DFT results

| Crystal | Symmetry | System | Functional | Remark | Result |
|---|---|---|---|---|---|
| interstitial H near the interface of nitrided SiO2 on Si0.75Ge0.25(110) strained to Si | - | 9.5 Å into the Si0.75Ge0.25 from interface 1, bonded to 2 Si at charge +1, bonded to 1 Si at charge -1 | HISS | one site in one model; shallow levels aren't counted | equilibrium charge state with EF = E_VBM of Si0.75Ge0.25 1 e; q(EF = E_CBM), Si0.75Ge0.25 -1 e |
| baddeleyite-type hafnium dioxide | - | Hf-site Ba next to O-site C, charge +2, on the O site with 3 Hf at 2.04 to 2.14 Å, atom: Ba with 8 O at 2.36 to 3.18 Å, part of the defect | r2SCAN meta-GGA | - | Ba Bader charge q (ground state) 1.57 e |
| arsenic(III) selenide | No. 12 | As-site Ag, 4i site, CN = 6 (Se), mean d = 2.68 Å | DD-RSH-CAM | may be too deep; less sure for a partly filled d or f shell; a charge may not be stable; this method missed its lab check | acceptor ionization energy (0/-1) 0.06 eV; charge-state transition level (0/-1) under the CBM 0.87 eV; charge-state transition level (-1/-2) referenced to the VBM 0.24 eV; charge-state transition level (-1/-2) under the CBM 0.69 eV; charge-state transition level (-2/-4) referenced to the VBM 0.92 eV; charge-state transition level (-2/-4) under the CBM 0.01 eV |
| interstitially incorporated N2 molecule in amorphous-phase In2O3 | - | charge 0, as an N2 molecule, with N bonded to no metal, and N bonded to In at 2.53 Å, In at 2.64 Å | r2SCAN meta-GGA | a learned potential made the glass | interatomic distance in the N–N bond 1.102 angstrom; maximum harmonic wavenumber ν̃_max of the defect atoms, host held fixed 2294 1/cm; average Bader effective charge of the N in question -0.07 e |
| α-cristobalite SiO2(101) with 4.9 single silanols per nm² | - | reaction O-H* + Co(iPr-amd)2 → O-Co(iPr-amd)* + HiPr-amd (first ligand exchange; iPr-amd = N,N'-diisopropylacetamidinato), 1.63 nm² cell | HSE06-D3(BJ)//r2SCAN+rVV10 | r2SCAN+rVV10 missed its lab check on barriers; a spin crossing wasn't calculated; its electronic state is in doubt | activation energy with respect to the adsorbed reactant -0.07 eV |
| reaction ZrF4* + H* → ZrF3* + HF* on Al-terminated D023-ZrAl3(110) | - | - | harmonic transition-state theory on RPBE//rev-vdW-DF2 | - | log10 of the site-normalized backward rate constant in s⁻¹ at unit coverages, 300 °C 7.9 |
| clean (100) facet of the cubic polymorph of TaN (distorted structure) | - | surface Ta atom (bonded to 5 N, and to I of the adsorbate; 0.6 Å below the adsorbate-free surface's top heavy atom; one of 2 alike) beside intact adsorbed SiH2I2, at a coverage of 0.65/nm² | r2SCAN ΔSCF on r2SCAN+rVV10 geometries | its lab check passed, but had no case like this; the thin slab distorts; the surface is metastable, as it has a lower form; the slab is probably too thin, so it may be 0.4 eV off; at best metastable, as a reacted form is lower | XPS chemical shift of Ta 4f7/2 from the substrate component -0.15 eV; Ta 4f7/2 core-level shift excluding final-state screening, relative to the same line of the substrate -0.23 eV; final-state contribution to the Ta 4f7/2 core-level shift relative to the substrate peak 0.08 eV |
| cubic gallium(III) phosphide | - | P-site O next to a vacancy on the Ga sublattice, charge 0, spin 1, about C3v symmetry, nucleus: Ga with 4 P at 2.36 to 2.37 Å, 4.6 Å from the atom with the most spin, mean of 6 alike | r2SCAN on HSE06 geometries | the isotropic part lacks core polarization; in a test radical the isotropic part was over 25% off the all-electron value | isotropic hf interaction constant a of ⁶⁹Ga -4.99 MHz; Ga-69 dipolar hyperfine constant A_dip (A∥ = A_iso + 2A_dip) -0.18 MHz |
| silicon nitride | No. 159 | α-Si3N4-type structure, pulled along [0001], all other stress components zero | r2SCAN meta-GGA | - | d_min(Si–N) at peak stress (neighbor pairs of the unstrained lattice) 1.71 angstrom; largest separation of initially neighbouring silicon and nitrogen atoms at the highest stress reached 2.02 angstrom |
| uncoated rutile-phase TiO2(110) | - | ordered monolayer of the alcohol C4H10O (R-OH → RO* + H*, R = butyl, H* on a surface anion), packing density 5.23 molecules/nm², 2 per supercell | optB88-vdW on rev-vdW-DF2 geometries | this kind of calculation missed its lab check; sensitive to the slab's thickness; such changes were mostly too negative; not every molecule is bonded to the surface; protons moved, so the layer isn't quite the equation's product | work function change upon coating (vacuum level shift, no band bending) -1.81 eV |
| isolated Mg adatom on H-terminated Ge(100)-(2×1) (one H per dimer atom) | - | - | r2SCAN+rVV10 | this method missed its lab check on metal adatoms | energy of adsorption from the free atom (negative for stable adsorption) -0.346 eV |
| ordered Hf0.5Zr0.5O2 | No. 7 | Hf-site Co, polar orthorhombic phase, Hf and Zr in alternate (001) planes, charge -2, spin 3/2, about C1 symmetry, nucleus: O with 1 Hf at 2.09 Å, 2 Zr at 2.11 to 2.19 Å and 1 Co at 2.26 Å, 2.26 Å from the atom with the most spin | r2SCAN on HSE06 geometries | - | local spin population from Voronoi analysis 0.035 electrons |
| zinc-blende AlAs | F-43m | interstitial Sn, in the lowest form on its migration path | DFT (PBEsol) | a rival form or path lies close; not checked against measurements | isotropic elastic dipole in charge state +2 with the Fermi level at the VBM (positive for lattice expansion) 11.6 eV |
| titanium diboride | No. 191 | B-site Fe | r2SCAN meta-GGA | not checked against measurements; may not be converged with the cell's size | Fe impurity formation energy, referenced to bulk Fe and bulk B 5.29 eV |
| BN | F-43m | As migration by the interstitial mechanism, path: the lowest for long-range travel, charge -1 | r2SCAN meta-GGA | not checked against measurements | diffusion energy barrier 6.71 eV |
| magnesia | No. 225 | O-site N, net magnetization 2 μB (q = +1), 1 μB (q = 0) | r2SCAN meta-GGA | such values missed their lab check | ħΩ (charge +1, +1/0 configuration coordinate) 52 meV; E_rel (q = 0, from the q = +1 geometry) 1.04 eV; S (q = 0, from the q = +1 geometry) 15; ħΩ (charge 0, +1/0 configuration coordinate) 60 meV; free-to-bound emission linewidth at 0 K (electron capture in charge state +1) 0.65 eV |
| O vacancy in a sandwich of monoclinic ZrO2(010) between TiN(001) electrodes | - | interface 1, 2.0 Å from the electrode's outermost plane, site bonded to 1 Ti and 2 Zr, 9.2×10¹³ /cm² | LAK | one site in one model; not checked against measurements | scavenging energy to move this site's O into the electrode (negative if favourable) (on an inner site of the electrode's N in its middle plane, which is pushed towards the interface or into it) 7.63 eV |
| Si28B24N54C8H10 model of amorphous SiBCN with 8 at.% hydrogen | - | reaction Si-N + HBr → Si-Br + H-N of one molecule with one Si-N bond, one reaction site chosen for its low-lying saddle point, scissile bond 1.78 Å, target Si with a first shell of 3 N and 1 C, leaving N shared by 3 Si at 107° and 119° to the scissile bond | r2SCAN+rVV10 | this method missed its lab check on reaction energies; the glass is a bond-switching model; other bonds change too; this glass's gap and easiest reactions may be those of defects; the molecule splits at another bond first; the attacked bond doesn't fully break | ΔE_rxn (vs. free molecule + empty glass, negative = favourable) -0.64 eV |
| wurtzite gallium(III) nitride | No. 186 | interstitial Ta, net charge +3 e | r2SCAN meta-GGA | such values missed their lab check; metastable, as the same atoms form a lower defect | N 1s EB(defective) − EB(pristine) in the initial-state picture for an atom 1.8 Å from the defect centre 1.88 eV; initial-state chemical shift of the N 1s binding energy with respect to the defect-free host, averaged over 2 atoms located 2.1 Å from the center of the defect 1.40 eV; initial-state chemical shift of the N 1s binding energy with respect to the defect-free host, averaged over 2 atoms located 2.8 Å from the center of the defect 1.90 eV; N 1s EB(defective) − EB(pristine) in the initial-state picture for an atom 3.0 Å from the defect centre 1.27 eV; N 1s EB(defective) − EB(pristine) in the initial-state picture for an atom 3.1 Å from the defect centre 1.13 eV; N 1s EB(defective) − EB(pristine) in the initial-state picture for an atom 3.7 Å from the defect centre 1.48 eV |
| amorphous mixed oxide of indium, gallium and zinc in the atomic proportions 2:1:1 | - | In atom (with a share of the trapped electrons; neighbours O at 2.18, 2.22, 2.24 and 2.34 Å; nearest metal In at 2.88 Å; 2.0 Å from the defect) at an O vacancy holding one H (charge -1; as H on metal; the missing O was bonded to 3 In and 1 Zn; nearest metals Zn at 1.7 Å, In at 1.9 Å, In at 2.0 Å, In at 2.4 Å and Ga at 3.7 Å) | HSE06 ΔSCF on r2SCAN geometries | not checked against measurements; a learned potential made the glass; it may ionize in a larger cell; metals trap two of the electrons, and in HSE06 such forms are almost never as stable as charge +1; without the cell's charged background, about 0.2 eV higher per unit of positive charge | In 3d core-level shift (CLS) from the mean In binding energy in the pristine film -0.79 eV |
| the reaction Ru(Me-amd)2(CO)2* → Ru(Me-amd)2(CO)* + CO* on Ru(0001) precovered with 4.4 C2H5 per nm² | - | 1.59 nm² cell, Me-amd: N,N'-dimethylacetamidinate | r2SCAN+rVV10//rev-vdW-DF2 | the same calculation in rev-vdW-DF2 missed its lab check on clean surfaces' barriers; the barrier may be too high, as the path starts above the reactants' lowest state; the layer rearranges into a higher form than its reference, and a lower one may exist; the search may have missed a lower arrangement of the layer; the clean surface was searched harder than the layer; it binds differently on the clean surface | ΔEa,app (covered − clean), with gas-phase reference states 3.24 eV |
| GaN(0001)–Al2O3 interface structure | - | Ga atom (bonded to 3 N at 1.88 to 1.89 Å; 2.4 Å from the defect's centre; 1.2 Å into the GaN from the interface at the Ga face (0001) of GaN) at an O vacancy (charge +2; 1.1 Å into the amorphous Al2O3 from the interface at the Ga face (0001) of GaN) in a stack | r2SCAN ΔSCF on HSE06 geometries | atoms' shifts narrowly missed their lab check; one small model of the interface; the glass has partly ordered; includes a wider rearrangement of the stack | defect-induced shift in the Ga 2p binding energy of the same atom 1.05 eV |
| TiN | Fm-3m | Re migration by the interstitial mechanism | r2SCAN meta-GGA | not checked against measurements | activation energy for migration in three dimensions 1.25 eV; highest saddle-point energy along the Re diffusion path relative to bulk Re 12.36 eV |
| the reaction SiH3CH3* → SiH2CH3* + H* on Si-terminated PtSi(011) (axes b < a < c) precovered with 3.8 CH3 per nm² | - | 1.58 nm² cell | harmonic transition-state theory on optB88-vdW//rev-vdW-DF2 | the same calculation in rev-vdW-DF2 missed its lab check on clean surfaces' barriers | log10 kf(200 °C) in s⁻¹ 5.4; log10 kf(300 °C) in s⁻¹ 6.5; log10 kf(400 °C) in s⁻¹ 7.2; log10 of the site-normalized backward rate constant in s⁻¹ at unit coverages, 300 °C -2.7; base-10 logarithm of the reaction probability per incident gas molecule at 300 °C, if not blocked by the layer -4.9 |
| zirconium disilicide | No. 63 | self-supporting film (orientation (001), thickness 0.55 nm), number of atomic layers: 3, T: 300 K, transport axis: [100] | r2SCAN meta-GGA | not checked against measurements | G_ball/W 5.15 G₀/nm; ballistic conductance normalised to cross-sectional area 0.726 ×10¹⁵ S/m²; ballistic conductance per unit area normalised by its bulk value 2.19; σ/σ_bulk (same constant τ) 1.96 |
| wurtzite aluminum nitride | No. 186 | Al-site Ta, charge +1, spin 1/2, about Cs symmetry, nucleus: Al with 4 N at 1.88 to 1.91 Å, 3.26 Å from the atom with the most spin | r2SCAN on HSE06 geometries | the isotropic part lacks core polarization | isotropic ²⁷Al HFCC 28.4 MHz; ²⁷Al dipolar hyperfine coupling b (A∥ = a_iso + 2b) 2.28 MHz |
| HfNI2* → HfNI* + I* on Hf/N-terminated HfN(100) | - | - | RPBE//rev-vdW-DF2 | - | activation barrier relative to the adsorbed reactant 0.73 eV |
| [Cr(C2H4O7P2)(H2O)4]⁻(aq) | - | octahedral, quartet, ligand bound by 2 phosphoryl O, protonated at alcohol O; ligand, in any protonation state: 1-hydroxyethane-1,1-diphosphonate | B3LYP-D4/C-PCM with 12 explicit outer waters | - | average Cr–O bond distance for coordinated phosphoryl groups 1.938 angstrom; Cr–water bond distance (avg.) 2.034 angstrom; nHB donated to outer-shell waters 5; number of hydrogen bonds donated to the solute by outer-shell water molecules 10 |
| amorphous In-Ga-Zn oxide (In:Ga:Zn = 1:4:1) | - | Zn atom (bonded to 4 O; 2.58 Å from the defect) at interstitial H (charge -1; as a hydroxyl; nearest metals Ga at 2.3 Å, Zn at 2.6 Å, Ga at 2.6 Å, In at 2.8 Å and Zn at 2.9 Å) | r2SCAN meta-GGA | not checked against measurements; a learned potential made the glass; metals trap two of the electrons, and in HSE06 such forms are almost never as stable as charge +1; includes a lasting rearrangement of the glass; without the cell's charged background, about 0.2 eV higher per unit of positive charge; with the core hole its sign may differ | initial-state ΔBE(Zn 1s) vs. the Zn mean in the defect-free film 0.44 eV; initial-state Zn 1s core-level binding energy shift relative to the same atom in the defect-free structure 0.31 eV |
| 4H-silicon carbide | - | Si-site Be next to interstitial O, ground-state configuration in each charge state | HSEsol | not checked against measurements | relaxation volume at charge -1, Fermi level at the top of the valence band 8.0 Å³; relaxation volume of the defect with charge -1, electron chemical potential at the CBM 7.6 Å³; ∂E^f/∂ε_biax, (001) plane, tensile ε > 0, q = -1, EF = VBM -174 meV/%; lowest slope of formation energy vs. tensile strain among defect orientations, uniaxial stress along [100], charge -1, Fermi level at the valence band maximum -105 meV/%; max ∂E_form/∂ε for [100] uniaxial stress, tension positive, maximum taken over orientations, charge state q = -1, εF = VBM 4 meV/% |
| CCHCHCO(ads) → CCHCHC(ads) + O(ads) on the Ir(100) surface | - | - | harmonic transition-state theory on r2SCAN+rVV10//rev-vdW-DF2 | the same calculation in rev-vdW-DF2 missed its lab check on barriers | log10 kf(200 °C) in s⁻¹ 1.7; log10 kf(300 °C) in s⁻¹ 3.6; log10 kf(400 °C) in s⁻¹ 4.9; log10 of the site-normalized backward rate constant in s⁻¹ at unit coverages, 300 °C 3.0 |
| Si vacancy near the SiO2 interface with fully relaxed (001)-oriented Si0.25Ge0.75 | - | 2.4 Å into Si0.25Ge0.75 from interface no. 1, site having 2 Ge and 2 Si atoms as bonding partners | HSE06 hybrid DFT | one site in one model; includes a wider rearrangement of the stack; not converged with the cell's size; this method missed its lab check | E(-1/-2) − EV, with EV of Si0.25Ge0.75 0.52 eV; depth of the (-1/-2) level below the Si0.25Ge0.75 conduction band minimum 0.31 eV; (-1/-2) charge transition level above the VBM of amorphous SiO2 4.87 eV; thermodynamic transition level (-1/-2), energy below the conduction band minimum of amorphous SiO2 2.60 eV |